{"compound": "monoanion [As(C6H4O2)2(OH)2]⁻ in water solution", "system": "octahedral, singlet, ligand bound by 4 phenolic O; ligand, in any protonation state: catecholate", "method": "B3LYP-D4/C-PCM with 12 explicit outer waters", "average bond distance between As and the ligand's phenolic O [Å]": 1.889, "mean bond length ⟨As–OH⟩ [Å]": 1.794, "number of solute–outer water hydrogen bonds with the solute as donor": 2, "n_HB accepted from outer-shell waters": 6}